Compound; Symmetry; Case; Method; Remark; Result
Mg3Se2Te; Imm2; -; r2SCAN0; -; calculated bandgap 3.9 eV
ScPt2Zn3; P6/mmm; -0.5% biaxial strain in the (0001) plane; WC; -; density of states N(E) averaged over approximately E_F ± 0.2 eV 0.547 states/eV per atom
Sc2NiSb; Amm2; -; PET-OMat-S (machine-learned potential); -; ΔH_f -0.7 eV per atom
KAu2PSe4; I222; -; r2SCAN+D3(BJ); doubtful: it includes the strain energy of another functional's geometry; ΔH_f -0.4 eV per atom